DFT results

a freestanding Hf0.5Zr0.5O2 membrane with (111) faces and 5 cation layers, derived from the centrosymmetric Pbcn polymorph (Miller indices referred to a 4.9 × 5.7 × 5.2 Å cell, alternating Hf and Zr planes, 2 O each replaced by 2 F per surface per 48 Å² cell) was studied in r2SCAN+rVV10 (remark: not checked against measurements), where its mean bond length of O bound to 3 cations (at the face with the higher vacuum level) equals 2.10 Å and its mean Bader charge of O bound to 3 cations (at the face with the higher vacuum level) equals -1.34 e.